Simulation summary

Formula & Space group & Functional & Remark & E$_{f}$ [eV atom⁻¹] \\
\hline
CrCoAs & P-62m & DFT-r2SCAN & not the ground state; doubtful: it includes the strain energy of another functional's geometry & -0.22 \\
In$_{2}$GaPAs$_{2}$ & Imm2 & DFT (LDA) & - & -0.25 \\
Ti$_{2}$Ru$_{4}$RhAl$_{3}$ & P4mm & DFT-PBE & doubtful: it includes the strain energy of another functional's geometry & -0.78 \\
Ba$_{2}$SrSn$_{3}$O$_{9}$ & P-3m1 & WC & doubtful: it includes the strain energy of another functional's geometry & -2.31 \\
ordered Hf$_{0.5}$Zr$_{0.5}$O$_{2}$ & P-4m2 & DFT-PBE & - & -3.44 \\
tetragonal Ga$_{2}$Co$_{2}$Ce & I4/mmm & DFT (LDA) & doubtful: it includes the strain energy of another functional's geometry & -0.38 \\
BaAl$_{2}$HfO$_{6}$ & R32 & DFT (LDA) & - & -3.27 \\
ordered Zr$_{0.125}$Ti$_{0.875}$Si & Pmmm & vdW-DF2 & - & -0.25 \\